First-principles data

InGa2N3 (space group P3m1) was studied in r2SCAN meta-GGA, where its calculated smallest valence-to-conduction band gap at the same k-point equals 0.837 eV.

antifluorite rubidium telluride was studied in SevenNet-0 (machine-learned potential), where its mean atomic volume equals 53.3 Å^3/atom.

A nanosheet of MoSSe (biaxially strained in plane by +6%) was studied in r2SCAN meta-GGA, where its elastic strain energy equals 96.44 meV/atom and its mean in-plane 2D stress (positive = tensile) equals 7.655 N/m.

TaGeSi (space group I4mm) was studied in DFT-LDA, where its calculated band-gap energy equals 0.00 eV. In the lab, TaGeSi (phase not stated) shows a band gap of 0 eV (metallic, no gap).

Within PBE+U, RbFeV2O7 (space group P2/c) is found to have a net magnetization of 0.00 μB/atom.

TiZr3Hf3N7 (space group I4mm) was studied in GGA-PBE, where its density of electronic states g(E) within roughly 0.4 eV on either side of the Fermi level equals 0.348 states/eV per atom.

Al6P5As (space group Pmm2) was studied in PET-OMat-S (machine-learned potential), where its mean atomic volume equals 21.3 Å^3/atom.

CrKCsF6 (space group P6_3mc) was studied in PBE+U, where its net magnetization equals 0.22 μB/atom.

Within GGA-PBEsol, Hf2ZrBa3O9 (space group P4/mmm) is found to have a lowest optical phonon frequency at Γ (imaginary shown as negative) of 65.17 1/cm.

Within GGA-PBE, In4PAsSb2 (space group P3m1) is found to have a mean atomic volume of 32.4 Å^3/atom.

Within AM05, a nanosheet of tantalum diselenide is found to have a density of electronic states g(E) within roughly 0.2 eV on either side of the Fermi level of 0.806 states/eV per atom.

Nb5MoC3N3 (space group P3m1) was studied in PET-MAD-S 1.6 (machine-learned potential), where its mean atomic volume equals 10.9 Å^3/atom.

Within GGA-PBEsol, Tl (space group Fm-3m) (+1.5% shear strain between [001] and [110]) is found to have a calculated band-gap energy of 0.00 eV. When unstrained Tl (P63/mmc) is measured, the band gap is 0 eV (a metal, no gap).

Within BLYP, CuPt-ordered GaSb0.5As0.5 is found to have a mean atomic volume of 29.0 Å^3/atom.

Within PET-OMAD-S+D3(BJ) (machine-learned potential), GaInBN3 (space group Cm) is found to have a Voigt–Reuss–Hill shear modulus of 62.23 GPa, a modulus of elasticity (Hill average) of 169.3 GPa, an isotropic Poisson ratio (VRH) of 0.360, a longitudinal wave velocity of the polycrystalline aggregate of 6.652 km/s, an isotropic aggregate VS of 3.109 km/s and a ΘD (elastic) of 480.4 K.

A nanosheet of VTeSe (keeping the NbTeSe lattice) was studied in GGA-PBEsol, where its net magnetization equals 0.27 μB/atom.